{"formula": "V-phase AlSc2Si2", "xc": "r2SCAN meta-GGA", "bulk modulus [GPa]": 108}
{"formula": "orthorhombic BiLi6O8Ta", "sg": "Fmm2, No. 42", "xc": "MACE-MPA-0 (machine-learned potential)", "bulk modulus [GPa]": 90}
{"formula": "Ag8Cu", "sg": "P-1", "xc": "PET-MAD-S 1.6 (machine-learned potential)", "bulk modulus [GPa]": 90}
{"formula": "orthorhombic AlAs2B2P", "sg": "Imm2, No. 44", "xc": "PET-OMAD-S (machine-learned potential)", "bulk modulus [GPa]": 112}
{"formula": "tetragonal SeSiY2", "sg": "I41/amd, No. 141", "xc": "DFT (PBEsol)", "bulk modulus [GPa]": 77}
{"formula": "Rb2NaIrCl6", "sg": "P-3m1", "xc": "PET-OMAD-S+D3(BJ) (machine-learned potential)", "bulk modulus [GPa]": 13}
{"formula": "tetragonal AgAuSc", "sg": "I4mm, No. 107", "xc": "DFT (PBEsol)", "bulk modulus [GPa]": 121}
{"formula": "tetragonal Be4CdTe5", "sg": "I-4m2, No. 119", "xc": "PET-OMAD-S+D3(BJ) (machine-learned potential)", "bulk modulus [GPa]": 58}
{"formula": "orthorhombic Co2NiTi6W3", "sg": "Cmmm, No. 65", "xc": "DFT (PBEsol)", "bulk modulus [GPa]": 194}
{"formula": "HfTaSb2", "sg": "P21", "xc": "DFT (PBEsol)", "bulk modulus [GPa]": 140}
{"formula": "hexagonal C2GeNb4Si", "sg": "P-6m2, No. 187", "xc": "PET-OMAD-S (machine-learned potential)", "bulk modulus [GPa]": 189}
{"formula": "monoclinic Ag3Au2In2", "sg": "C2/m, No. 12", "xc": "PET-MAD-S 1.6 (machine-learned potential)", "bulk modulus [GPa]": 78}